Relaxed structures from a DFT study of one NO molecule in amorphous SiO2 of ordinary density, built by bond switching

They can include metastable forms, forms that only their symmetry keeps from distorting, and reference structures, such as a clean host or a free molecule. Many lattices were held, and may come from another functional. Learned potentials proposed many of the starting structures, and made any amorphous part.

A cell of the film with one added NO (1 N, 73 O and 36 Si atoms, net moment 1 μB), relaxed in r2SCAN+rVV10:
110
Lattice="11.6134 0.1651 0.2211 0.1657 11.8812 -0.0289 0.2211 -0.0281 11.6669" pbc="T T T"
Si 5.781 10.808 0.445
O 10.499 6.235 0.696
Si 11.527 2.908 1.013
O 11.619 8.664 1.048
Si 1.076 9.705 0.96
Si 9.494 5.076 1.151
O 7.182 11.118 1.172
O 11.238 1.354 1.301
O 4.553 2.211 1.273
O 1.342 3.173 1.429
O 2.44 9.088 1.512
O 6.416 4.386 1.553
O 4.726 10.343 1.56
O 10.374 3.827 1.689
O 9.628 11.411 1.917
O 0.553 10.772 2.045
O 8.548 5.683 2.327
Si 8.106 11.691 2.344
Si 10.868 0.194 2.351
Si 3.727 9.403 2.41
O 7.727 1.408 2.574
O 4.335 7.925 2.691
Si 4.238 2.125 2.84
Si 7.158 5.018 2.85
Si 1.718 3.584 2.951
O 3.389 0.774 3.094
O 3.294 3.376 3.231
O 1.458 5.158 3.157
O 6.154 6.068 3.528
O 6.577 8.649 3.557
O 11.497 7.384 3.74
O 10.798 0.788 3.846
O 5.542 2.116 3.792
O 7.539 3.799 3.843
Si 5.47 7.507 3.76
O 3.364 10.186 3.806
O 7.767 10.947 3.753
Si 7.157 2.229 3.857
O 0.823 2.652 3.947
O 9.136 8.704 3.871
Si 1.013 6.27 4.223
Si 7.752 9.43 4.305
Si 3.18 11.72 4.331
Si 0.294 1.26 4.619
Si 10.17 7.739 4.61
O 1.491 0.178 4.807
O 2.234 7.171 4.771
O 7.843 1.56 5.149
O 9.496 6.318 5.106
O 4.818 7.554 5.234
O 0.316 5.487 5.469
O 4.006 0.222 5.577
Si 3.38 7.3 5.914
O 10.691 8.502 5.949
O 7.457 9.333 5.893
N 2.354 2.824 6.04
O 11.146 1.697 6.234
Si 10.398 5.544 6.241
O 9.983 4.04 6.533
O 1.675 3.558 6.637
Si 7.666 1.167 6.705
O 3.431 5.862 6.669
O 3.099 8.543 6.937
Si 4.808 0.396 6.965
O 6.079 1.431 6.98
O 8.102 11.5 7.082
Si 10.256 2.608 7.233
Si 7.096 10.225 7.198
O 5.576 10.801 7.23
O 8.78 1.998 7.53
Si 10.84 7.984 7.472
O 10.309 6.45 7.588
O 0.773 7.841 7.683
O 4.151 3.62 8.009
O 3.824 0.977 8.111
Si 3.875 5.209 8.07
Si 2.044 8.705 8.163
O 9.96 8.974 8.378
O 7.224 9.355 8.534
O 11.069 2.749 8.616
O 5.214 5.99 8.564
O 1.571 10.211 8.554
Si 3.612 2.376 8.909
O 2.036 2.601 9.112
O 2.723 5.48 9.194
Si 0.545 2.16 9.503
O 2.676 8.095 9.518
O 0.585 0.566 9.706
Si 0.825 10.866 9.855
Si 10.147 9.124 9.975
Si 5.656 6.23 10.107
Si 7.221 8.875 10.067
O 6.823 7.324 10.155
O 4.365 2.377 10.332
Si 2.808 6.677 10.292
O 10.909 10.512 10.251
O 11.062 7.856 10.406
O 6.276 4.871 10.672
O 8.704 9.097 10.682
O 4.303 6.628 10.946
O 6.164 9.652 10.985
O 11.754 3.09 11.087
O 1.589 10.426 11.214
O 5.38 0.218 11.336
O 1.582 6.523 11.33
O 6.829 2.481 11.367
Si 5.341 1.815 11.483
O 8.726 4.465 11.647
Si 7.157 4.035 11.713
Si 11.716 7.318 11.786

A cell of the film with one added NO (1 N, 73 O and 36 Si atoms, net moment 1 μB), relaxed in r2SCAN+rVV10:
110
Lattice="11.6134 0.1651 0.2211 0.1657 11.8812 -0.0289 0.2211 -0.0281 11.6669" pbc="T T T"
Si 5.817 10.794 0.392
O 10.446 6.292 0.63
Si 1.129 9.661 0.936
Si 11.631 2.862 0.977
O 11.644 8.643 1.044
Si 9.521 5.058 1.066
O 7.237 11.115 1.088
O 11.212 1.327 1.211
O 4.481 2.258 1.182
O 10.477 3.846 1.543
O 6.454 4.297 1.544
O 2.485 9.034 1.491
O 4.807 10.246 1.514
O 1.385 3.031 1.554
O 9.709 11.336 1.907
O 0.643 10.781 1.986
Si 10.932 0.18 2.303
O 8.594 5.601 2.287
Si 8.175 11.642 2.274
Si 3.784 9.339 2.374
O 7.843 1.366 2.506
O 4.346 7.846 2.678
Si 4.265 2.089 2.763
Si 7.207 4.95 2.824
O 3.4 0.738 3.002
Si 1.788 3.53 3.043
O 1.508 5.106 3.165
O 3.375 3.335 3.279
O 6.217 6.019 3.491
O 6.552 8.62 3.526
O 5.612 2.006 3.648
O 11.543 7.328 3.704
Si 5.494 7.435 3.736
O 9.115 8.574 3.719
O 7.809 10.88 3.667
O 10.909 0.827 3.782
Si 7.218 2.158 3.781
O 7.574 3.734 3.828
O 3.42 10.153 3.754
O 0.952 2.662 4.134
Si 1.054 6.229 4.215
Si 7.785 9.363 4.215
Si 3.226 11.691 4.258
Si 10.17 7.665 4.504
Si 0.36 1.236 4.64
O 2.278 7.136 4.738
O 1.555 0.145 4.805
O 9.549 6.225 5.019
O 7.886 1.473 5.074
O 4.863 7.442 5.22
O 4.075 0.226 5.471
O 0.366 5.475 5.487
O 10.602 8.53 5.817
O 7.552 9.279 5.815
Si 3.41 7.255 5.893
O 11.167 1.632 6.239
Si 10.435 5.521 6.213
Si 7.705 1.118 6.637
O 10.078 4.024 6.609
O 3.392 5.852 6.712
Si 4.864 0.343 6.87
O 6.123 1.386 6.909
O 3.142 8.536 6.868
O 8.155 11.456 7.024
Si 7.157 10.173 7.107
O 5.633 10.741 7.096
Si 10.283 2.547 7.246
Si 10.809 8.053 7.342
O 8.78 1.983 7.468
O 10.232 6.533 7.479
O 0.758 7.881 7.482
O 4.204 3.569 7.87
O 3.88 0.898 8.023
Si 3.928 5.15 8.057
Si 2.043 8.659 8.058
O 10.01 9.053 8.305
O 7.259 9.303 8.445
O 5.263 5.948 8.54
O 1.611 10.157 8.503
N 0.277 5.209 8.618
O 11.031 2.559 8.671
Si 3.624 2.326 8.75
O 2.034 2.576 8.8
O 2.85 5.326 9.275
Si 0.649 2.081 9.442
O 2.625 7.959 9.383
O 0.801 0.512 9.72
O 11.213 5.158 9.764
Si 0.911 10.814 9.823
Si 10.198 9.176 9.907
Si 7.264 8.875 9.993
Si 5.675 6.249 10.086
O 6.859 7.327 10.121
O 4.299 2.324 10.224
O 10.959 10.563 10.204
Si 2.825 6.621 10.263
O 11.132 7.927 10.348
O 8.749 9.115 10.599
O 6.256 4.899 10.706
O 0.435 2.858 10.841
O 4.326 6.703 10.905
O 6.213 9.69 10.883
O 1.662 10.307 11.161
O 5.34 0.21 11.343
O 6.772 2.473 11.279
O 1.585 6.5 11.294
Si 5.279 1.813 11.404
O 8.726 4.422 11.594
Si 7.151 4.003 11.681
Si 11.724 7.329 11.738

A cell of the film with one added NO (1 N, 73 O and 36 Si atoms, net moment 1 μB), relaxed in r2SCAN+rVV10:
110
Lattice="12.2998 -0.1893 0.2126 -0.1886 11.4573 0.0332 0.2144 0.0324 11.7593" pbc="T T T"
Si 1.765 5.14 0.376
O 5.415 11.351 0.374
O 2.445 6.593 0.571
O 6.72 9.035 0.644
O 8.171 -0.072 0.717
Si 9.783 -0.113 0.744
O 10.012 9.813 0.989
O 0.308 5.035 1.12
Si 6.112 7.588 1.086
Si 6.619 10.596 1.112
O 2.775 4.09 1.152
Si 10.525 8.304 1.154
O 4.599 7.791 1.609
Si 1.129 9.259 1.586
O 10.37 0.745 1.946
Si 3.154 7.165 1.921
O 11.978 8.355 1.868
O 9.543 7.504 2.143
O 1.173 10.778 2.168
O 6.99 6.997 2.307
O 2.197 8.369 2.423
O 6.262 10.646 2.685
O 11.305 3.001 2.791
Si 2.873 4.335 2.773
Si 12.248 4.295 2.827
O 3.286 5.909 2.966
Si 8.278 7.511 3.145
Si 10.939 1.492 3.232
O 1.359 4.084 3.311
Si 1.253 0.017 3.604
O 3.776 3.302 3.619
O 11.584 5.444 3.747
O 8.009 9.005 3.736
O 12.212 0.723 3.855
O 2.49 1 3.969
Si 6.851 10.088 4.08
O 9.765 1.505 4.312
O 8.541 6.532 4.387
Si 3.216 2.239 4.733
O 0.625 7.581 4.682
O 0.999 10.233 4.665
O 7.51 11.342 4.848
O 5.647 9.365 4.901
O 3.025 8.505 5.144
Si 12.03 6.084 5.174
Si 8.518 1.201 5.258
O 7.594 2.548 5.287
Si 1.426 8.825 5.322
O 4.486 1.687 5.594
O 2.194 3.005 5.734
O 0.582 5.19 5.812
Si 4.318 9.214 5.816
Si 9.094 6.296 5.885
O 10.691 6.532 5.965
O 8.827 4.739 6.241
O 3.765 10.678 6.197
Si 7.609 3.696 6.433
Si 1.122 3.876 6.568
O 6.249 4.543 6.553
Si 4.614 0.556 6.753
O 9.112 0.984 6.753
O 8.335 7.308 6.904
O 0.983 8.954 6.87
O 6.148 0.221 7.215
O 12.154 2.728 7.173
O 4.691 8.429 7.184
O 4.308 5.859 7.507
O 7.746 2.941 7.867
Si 5.383 4.738 7.905
O 7.639 9.66 7.927
O 3.732 0.98 8.04
O 1.807 4.337 7.969
Si 8.744 1.706 8.164
Si 4.038 7.306 8.159
O 4.682 3.359 8.274
O 2.458 7.398 8.337
Si 8.283 8.198 8.257
Si 1.28 8.482 8.375
Si 6.795 10.939 8.456
Si 11.63 2.207 8.616
O 11.97 0.639 8.823
O 10.048 2.362 8.821
O 9.756 8.214 8.895
O 8.022 0.571 9.059
Si 4.045 2.161 9.109
O 6.203 5.239 9.228
O 1.799 9.768 9.2
O 12.29 7.574 9.255
O 7.376 7.547 9.4
Si 1.599 3.792 9.478
O 9.942 5.234 9.579
O 4.762 7.394 9.609
O 5.745 10.56 9.63
O 2.666 2.616 9.8
O 12.385 3.036 9.794
Si 10.987 8.268 9.92
Si 6.173 6.678 9.987
O 11.331 9.821 10.047
O 5.117 1.595 10.181
Si 11.869 -0.105 10.253
N 9.131 4.894 10.345
O 1.827 4.947 10.564
Si 1.955 10.454 10.647
Si 5.134 0.044 10.663
O 1.011 0.152 10.785
O 3.418 11.053 10.809
O 10.668 0.511 11.15
O 10.738 7.672 11.418
O 6.33 6.596 11.59
O 1.745 9.336 11.786

A cell of the film with one added NO (1 N, 73 O and 36 Si atoms, net moment 1 μB), relaxed in r2SCAN+rVV10:
110
Lattice="12.2998 -0.1893 0.2126 -0.1886 11.4573 0.0332 0.2144 0.0324 11.7593" pbc="T T T"
Si 1.763 5.143 0.366
O 5.406 11.346 0.364
O 2.443 6.597 0.559
O 6.72 9.037 0.636
O 8.166 -0.069 0.706
Si 9.778 -0.109 0.73
O 10.013 9.819 0.975
O 2.774 4.094 1.142
O 0.308 5.042 1.112
Si 6.116 7.587 1.071
Si 10.532 8.312 1.143
Si 6.615 10.598 1.103
O 4.604 7.783 1.594
Si 1.137 9.27 1.568
O 10.37 0.751 1.927
Si 3.155 7.167 1.907
O 11.986 8.367 1.853
O 9.551 7.509 2.131
O 1.182 10.788 2.151
O 6.999 6.994 2.289
O 2.206 8.379 2.405
O 6.262 10.653 2.677
O 11.303 3.005 2.779
Si 2.87 4.339 2.764
Si 12.246 4.298 2.816
O 3.281 5.913 2.956
Si 8.283 7.514 3.131
Si 10.94 1.495 3.216
O 1.357 4.084 3.301
Si 1.258 0.023 3.589
O 3.776 3.307 3.61
O 11.582 5.446 3.738
O 8.009 9.007 3.72
O 12.214 0.727 3.837
O 2.494 1.004 3.96
Si 6.854 10.091 4.071
O 9.767 1.502 4.297
O 8.547 6.535 4.372
O 1.001 10.236 4.647
Si 3.22 2.243 4.724
O 0.626 7.584 4.664
O 7.516 11.341 4.843
O 5.65 9.367 4.892
O 3.025 8.51 5.136
Si 8.522 1.205 5.246
Si 12.031 6.089 5.162
O 7.594 2.55 5.27
Si 1.426 8.828 5.306
O 4.491 1.691 5.584
O 2.196 3.008 5.725
O 0.588 5.198 5.801
Si 4.321 9.217 5.807
Si 9.094 6.298 5.872
O 10.692 6.536 5.956
O 8.826 4.741 6.221
O 3.772 10.682 6.188
Si 7.606 3.701 6.414
O 6.246 4.549 6.532
Si 1.124 3.882 6.556
Si 4.623 0.559 6.743
O 9.122 1.002 6.742
O 8.328 7.312 6.884
O 0.973 8.956 6.852
O 6.158 0.221 7.204
O 12.152 2.738 7.16
O 4.695 8.432 7.175
O 4.307 5.862 7.491
O 7.732 2.945 7.849
Si 5.386 4.743 7.888
O 7.668 9.671 7.922
O 3.743 0.984 8.031
O 1.81 4.339 7.959
Si 4.036 7.306 8.145
Si 8.744 1.725 8.151
Si 8.284 8.193 8.243
O 4.686 3.363 8.26
O 2.456 7.402 8.313
Si 1.279 8.485 8.356
Si 6.811 10.945 8.447
Si 11.622 2.221 8.601
O 11.937 0.646 8.799
O 10.04 2.408 8.808
O 9.757 8.158 8.884
O 8.033 0.584 9.047
Si 4.053 2.166 9.098
O 6.204 5.246 9.21
O 12.297 7.577 9.248
O 1.798 9.772 9.177
O 7.354 7.57 9.382
Si 1.602 3.792 9.467
O 4.748 7.39 9.602
O 5.758 10.566 9.62
O 2.674 2.62 9.79
O 12.389 3.033 9.783
Si 10.988 8.263 9.905
Si 6.167 6.683 9.97
O 11.303 9.824 10.008
Si 11.85 -0.105 10.226
O 5.127 1.601 10.169
N 9.601 5.136 10.22
Si 5.136 0.048 10.647
O 1.826 4.947 10.554
Si 1.954 10.462 10.623
O 0.996 0.15 10.752
O 3.415 11.068 10.779
O 10.656 0.512 11.132
O 9.397 4.561 11.212
O 10.744 7.678 11.408
O 6.341 6.598 11.572
O 1.75 9.348 11.767

A cell of the film with one added NO (1 N, 73 O and 36 Si atoms, net moment 1 μB), relaxed in r2SCAN+rVV10:
110
Lattice="12.2998 -0.1893 0.2126 -0.1886 11.4573 0.0332 0.2144 0.0324 11.7593" pbc="T T T"
Si 1.79 5.139 0.375
O 5.392 11.356 0.365
O 2.455 6.598 0.577
O 6.705 9.049 0.638
O 8.157 -0.061 0.705
Si 9.77 -0.107 0.723
O 9.998 9.817 0.957
O 0.332 5.022 1.112
Si 6.116 7.592 1.066
Si 6.603 10.61 1.104
O 2.805 4.098 1.156
Si 10.558 8.328 1.151
O 4.615 7.778 1.625
Si 1.164 9.287 1.571
O 10.368 0.747 1.923
Si 3.161 7.169 1.928
O 11.999 8.421 1.881
O 9.581 7.512 2.131
O 1.237 10.815 2.126
O 7.028 6.986 2.255
O 2.216 8.388 2.42
O 6.251 10.675 2.679
O 11.306 2.998 2.78
Si 2.882 4.34 2.779
Si 12.262 4.283 2.816
O 3.27 5.919 2.981
Si 8.298 7.52 3.11
Si 10.948 1.484 3.212
O 1.369 4.059 3.303
Si 1.288 0.036 3.568
O 3.799 3.323 3.63
O 11.604 5.44 3.732
O 8.003 9.017 3.676
O 12.232 0.719 3.817
O 2.51 1.025 3.959
Si 6.857 10.095 4.06
O 9.785 1.485 4.305
O 8.554 6.552 4.361
O 1.045 10.237 4.61
Si 3.238 2.253 4.736
O 0.632 7.59 4.66
O 7.526 11.337 4.843
O 5.668 9.354 4.89
O 3.042 8.495 5.136
Si 8.529 1.205 5.245
Si 12.044 6.089 5.156
O 7.609 2.554 5.262
Si 1.447 8.832 5.286
O 10.382 9.712 5.386
O 4.506 1.69 5.591
O 2.213 3.013 5.74
O 0.61 5.206 5.797
Si 4.338 9.207 5.804
Si 9.101 6.312 5.859
O 10.702 6.529 5.948
O 8.82 4.757 6.212
O 3.79 10.675 6.172
Si 7.609 3.707 6.408
O 6.243 4.544 6.529
N 10.582 10 6.499
Si 1.138 3.893 6.562
Si 4.633 0.55 6.741
O 9.118 1.001 6.746
O 0.969 8.995 6.825
O 8.345 7.335 6.869
O 6.167 0.216 7.208
O 12.161 2.757 7.166
O 4.701 8.423 7.176
O 4.295 5.851 7.464
O 7.738 2.952 7.841
Si 5.367 4.73 7.877
O 7.696 9.685 7.938
O 3.74 0.961 8.025
O 1.82 4.356 7.965
Si 4.01 7.292 8.12
Si 8.749 1.734 8.153
O 4.665 3.347 8.234
O 2.425 7.391 8.242
Si 8.269 8.186 8.245
Si 1.263 8.488 8.322
Si 6.822 10.951 8.456
Si 11.631 2.241 8.61
O 11.967 0.673 8.811
O 10.047 2.413 8.805
O 9.703 8.069 8.962
O 8.035 0.599 9.055
Si 4.04 2.153 9.085
O 6.156 5.229 9.218
O 12.275 7.582 9.203
O 1.797 9.747 9.174
O 7.267 7.566 9.322
Si 1.609 3.801 9.47
O 4.678 7.363 9.598
O 5.766 10.567 9.625
O 2.658 2.602 9.774
O 12.387 3.07 9.787
Si 10.981 8.257 9.904
O 11.254 9.832 9.936
Si 6.11 6.677 9.958
Si 11.839 -0.115 10.213
O 5.117 1.601 10.16
Si 5.13 0.05 10.643
O 1.867 4.944 10.562
Si 1.954 10.438 10.619
O 0.974 0.098 10.761
O 3.409 11.064 10.761
O 10.651 0.507 11.124
O 10.82 7.691 11.422
O 6.312 6.617 11.557
O 1.777 9.325 11.769

A cell of the film with one added NO (1 N, 73 O and 36 Si atoms, net moment 1 μB), relaxed in r2SCAN+rVV10:
110
Lattice="12.2998 -0.1893 0.2126 -0.1886 11.4573 0.0332 0.2144 0.0324 11.7593" pbc="T T T"
Si 1.786 5.144 0.378
O 5.41 11.357 0.369
O 2.459 6.601 0.576
O 6.718 9.046 0.648
O 8.172 -0.062 0.717
Si 9.785 -0.103 0.736
O 10.018 9.824 0.974
O 0.329 5.035 1.119
Si 6.12 7.592 1.077
Si 6.617 10.609 1.111
O 2.798 4.099 1.157
Si 10.551 8.324 1.155
O 4.615 7.785 1.625
Si 1.155 9.279 1.58
O 10.383 0.756 1.932
Si 3.163 7.171 1.929
O 11.999 8.391 1.875
O 9.568 7.517 2.136
O 1.214 10.803 2.15
O 7.019 6.986 2.275
O 2.216 8.385 2.423
O 6.26 10.673 2.684
O 11.301 3.013 2.787
Si 2.881 4.34 2.78
Si 12.26 4.295 2.823
O 3.277 5.918 2.979
Si 8.295 7.515 3.125
Si 10.951 1.497 3.221
O 1.367 4.068 3.307
Si 1.28 0.038 3.586
O 3.793 3.317 3.629
O 11.605 5.451 3.741
O 7.995 9.007 3.707
O 12.242 0.749 3.833
O 2.517 1.01 3.971
Si 6.852 10.099 4.071
O 9.783 1.494 4.309
O 8.56 6.543 4.372
O 1.012 10.246 4.64
Si 3.237 2.249 4.74
O 0.625 7.596 4.68
O 5.652 9.371 4.893
N 10.444 9.565 4.877
O 7.533 11.334 4.851
O 3.029 8.513 5.144
Si 12.042 6.09 5.17
Si 8.532 1.204 5.254
O 7.6 2.547 5.269
Si 1.432 8.84 5.31
O 4.508 1.697 5.599
O 2.209 3.008 5.741
O 0.615 5.206 5.802
Si 4.326 9.221 5.812
Si 9.1 6.298 5.872
O 10.7 6.512 5.97
O 10.266 9.812 6.003
O 8.816 4.743 6.22
O 3.778 10.686 6.189
Si 7.602 3.698 6.415
O 6.239 4.541 6.534
Si 1.138 3.89 6.566
Si 4.633 0.558 6.752
O 9.124 1.012 6.753
O 8.337 7.318 6.881
O 0.968 8.993 6.852
O 6.168 0.217 7.21
O 12.158 2.757 7.17
O 4.701 8.433 7.178
O 4.304 5.862 7.478
O 7.728 2.947 7.851
Si 5.375 4.739 7.887
O 7.686 9.677 7.935
O 3.748 0.975 8.038
O 1.822 4.349 7.97
Si 4.024 7.304 8.133
Si 8.748 1.735 8.161
Si 8.281 8.188 8.247
O 4.669 3.363 8.259
O 2.441 7.4 8.272
Si 1.274 8.492 8.347
Si 6.823 10.949 8.457
Si 11.627 2.241 8.613
O 11.957 0.669 8.81
O 10.044 2.419 8.813
O 9.738 8.111 8.922
O 8.04 0.592 9.057
Si 4.047 2.162 9.102
O 6.178 5.242 9.218
O 12.292 7.582 9.236
O 1.809 9.759 9.188
O 7.318 7.565 9.358
Si 1.61 3.8 9.476
O 4.715 7.384 9.6
O 5.766 10.57 9.627
O 2.664 2.608 9.791
O 12.39 3.062 9.792
Si 10.989 8.265 9.91
Si 6.138 6.685 9.968
O 11.281 9.835 9.966
Si 11.85 -0.105 10.223
O 5.126 1.606 10.174
O 1.858 4.948 10.565
Si 1.961 10.453 10.631
Si 5.14 0.053 10.651
O 0.99 0.125 10.761
O 3.419 11.069 10.782
O 10.661 0.513 11.134
O 10.786 7.692 11.421
O 6.322 6.615 11.568
O 1.769 9.34 11.779

A cell of the film with one added NO (1 N, 73 O and 36 Si atoms, net moment 1 μB), relaxed in r2SCAN+rVV10:
110
Lattice="12.2998 -0.1893 0.2126 -0.1886 11.4573 0.0332 0.2144 0.0324 11.7593" pbc="T T T"
Si 1.766 5.14 0.407
O 5.407 11.347 0.4
O 2.448 6.593 0.598
O 8.165 -0.074 0.742
O 6.714 9.032 0.671
Si 9.777 -0.115 0.765
O 10.007 9.811 1.007
Si 6.109 7.584 1.113
Si 6.612 10.594 1.138
O 2.775 4.089 1.183
O 0.312 5.04 1.155
Si 10.529 8.306 1.182
O 4.6 7.787 1.646
Si 1.132 9.266 1.611
O 11.98 8.367 1.899
O 10.373 0.743 1.962
Si 3.152 7.164 1.951
O 9.547 7.504 2.169
O 1.18 10.786 2.192
O 6.995 6.99 2.327
O 2.198 8.372 2.448
O 6.257 10.648 2.71
O 11.303 3 2.813
Si 2.869 4.333 2.804
Si 12.248 4.292 2.857
O 3.276 5.909 2.998
Si 8.28 7.509 3.168
Si 10.935 1.491 3.251
O 1.357 4.074 3.342
Si 1.252 0.021 3.629
O 3.778 3.302 3.649
O 11.582 5.438 3.78
O 8.005 9.004 3.754
O 12.208 0.723 3.878
O 2.487 1.004 4
Si 6.847 10.084 4.103
O 9.755 1.502 4.324
O 8.546 6.535 4.412
O 0.615 7.584 4.706
O 0.996 10.235 4.686
Si 3.22 2.239 4.764
O 5.642 9.36 4.922
O 7.509 11.335 4.876
Si 12.028 6.084 5.204
O 3.017 8.503 5.171
Si 8.513 1.198 5.276
O 7.581 2.539 5.306
Si 1.419 8.827 5.345
O 4.49 1.683 5.622
O 2.202 3.008 5.767
O 0.592 5.196 5.84
Si 4.314 9.21 5.839
Si 9.091 6.287 5.911
O 10.688 6.524 5.999
O 8.822 4.726 6.241
O 3.764 10.674 6.221
Si 7.601 3.691 6.449
Si 1.127 3.881 6.596
O 6.246 4.544 6.576
Si 4.618 0.549 6.779
O 9.118 0.99 6.769
O 8.326 7.299 6.927
O 0.97 8.959 6.891
O 6.152 0.206 7.24
O 12.155 2.734 7.195
O 4.692 8.426 7.205
O 4.302 5.856 7.526
O 7.735 2.934 7.883
Si 5.377 4.734 7.928
O 1.808 4.339 8
O 7.656 9.651 7.966
O 3.736 0.973 8.067
Si 8.744 1.709 8.18
Si 4.031 7.302 8.176
O 4.676 3.353 8.289
O 2.451 7.397 8.343
Si 8.277 8.176 8.287
Si 1.277 8.482 8.393
Si 6.805 10.932 8.483
Si 11.626 2.214 8.636
O 11.949 0.642 8.837
O 10.042 2.388 8.835
O 9.75 8.152 8.935
O 8.032 0.569 9.077
Si 4.044 2.157 9.132
O 1.798 9.765 9.22
O 6.181 5.233 9.259
O 12.294 7.573 9.283
O 7.356 7.543 9.428
Si 1.598 3.79 9.507
N 9.562 5.2 9.488
O 4.743 7.392 9.632
O 5.752 10.559 9.658
O 2.666 2.612 9.825
O 12.383 3.033 9.818
Si 10.989 8.261 9.946
Si 6.152 6.673 10.013
O 11.305 9.822 10.042
O 5.12 1.595 10.203
Si 11.853 -0.108 10.265
O 1.826 4.941 10.596
O 9.168 4.932 10.55
Si 5.133 0.044 10.685
Si 1.952 10.455 10.665
O 0.997 0.144 10.794
O 3.414 11.059 10.823
O 10.656 0.507 11.167
O 10.751 7.672 11.447
O 6.316 6.595 11.615
O 1.744 9.341 11.809

A cell of the film with one added NO (1 N, 73 O and 36 Si atoms, net moment 1 μB), relaxed in r2SCAN+rVV10:
110
Lattice="12.2998 -0.1893 0.2126 -0.1886 11.4573 0.0332 0.2144 0.0324 11.7593" pbc="T T T"
N 6.669 3.165 0.252
Si 1.798 5.138 0.37
O 5.409 11.349 0.368
O 2.474 6.593 0.565
O 6.73 9.043 0.633
O 8.171 -0.063 0.697
Si 9.783 -0.097 0.728
O 10.025 9.833 0.981
O 2.809 4.09 1.146
O 0.341 5.033 1.112
Si 6.13 7.592 1.07
Si 6.623 10.604 1.103
Si 10.552 8.329 1.151
O 4.623 7.791 1.608
Si 1.162 9.272 1.574
O 10.361 0.772 1.928
Si 3.177 7.165 1.916
O 12.002 8.39 1.867
O 9.574 7.521 2.139
O 1.226 10.793 2.147
O 7.023 6.995 2.277
O 2.221 8.372 2.413
Si -0.025 4.484 2.605
O 6.277 10.656 2.678
O 11.321 3.008 2.785
Si 2.899 4.335 2.768
O 3.304 5.911 2.963
Si 8.3 7.517 3.129
Si 10.951 1.498 3.216
O 1.384 4.077 3.302
Si 1.279 0.027 3.583
O 3.803 3.308 3.622
O 11.611 5.447 3.734
O 8.02 9.007 3.722
O 12.23 0.721 3.817
O 2.509 1.012 3.966
Si 6.867 10.093 4.072
O 9.79 1.502 4.312
O 8.56 6.532 4.366
O 1.016 10.241 4.641
Si 3.238 2.246 4.733
O 0.633 7.592 4.668
O 7.533 11.342 4.844
O 5.662 9.367 4.891
O 3.034 8.509 5.139
Si 12.048 6.09 5.161
Si 8.538 1.204 5.254
O 7.61 2.55 5.271
Si 1.436 8.835 5.307
O 4.506 1.69 5.594
O 2.213 3.01 5.733
O 0.612 5.204 5.801
Si 4.333 9.215 5.805
Si 9.104 6.298 5.867
O 10.703 6.525 5.953
O 8.827 4.745 6.227
O 3.784 10.679 6.186
Si 7.611 3.699 6.418
O 6.248 4.542 6.536
Si 1.141 3.888 6.561
Si 4.637 0.553 6.747
O 9.127 1 6.753
O 8.344 7.322 6.873
O 0.978 8.972 6.851
O 6.172 0.213 7.208
O 12.163 2.753 7.166
O 4.707 8.428 7.173
O 4.31 5.859 7.485
O 7.734 2.942 7.852
Si 5.382 4.735 7.888
O 7.686 9.671 7.938
O 3.754 0.969 8.036
O 1.827 4.345 7.963
Si 4.037 7.303 8.138
Si 8.753 1.728 8.161
Si 8.289 8.185 8.243
O 4.679 3.356 8.256
O 2.456 7.401 8.293
Si 1.283 8.488 8.351
Si 6.824 10.945 8.455
Si 11.632 2.238 8.609
O 11.965 0.667 8.808
O 10.049 2.412 8.81
O 9.753 8.121 8.905
O 8.039 0.588 9.058
Si 4.051 2.157 9.098
O 6.187 5.232 9.221
O 12.301 7.582 9.244
O 1.808 9.767 9.181
O 7.343 7.548 9.361
Si 1.614 3.796 9.47
O 4.739 7.385 9.6
O 5.765 10.566 9.624
O 2.668 2.605 9.785
O 12.394 3.061 9.787
Si 10.994 8.267 9.908
Si 6.156 6.675 9.969
O 11.287 9.836 9.972
Si 11.856 -0.103 10.223
O 5.131 1.601 10.171
O 1.865 4.945 10.557
Si 1.962 10.453 10.628
Si 5.141 0.047 10.65
O 0.994 0.127 10.765
O 3.419 11.071 10.779
O 10.666 0.518 11.131
O 7.783 3.127 11.274
O 10.775 7.697 11.417
O 6.341 6.606 11.569
O 1.773 9.335 11.771
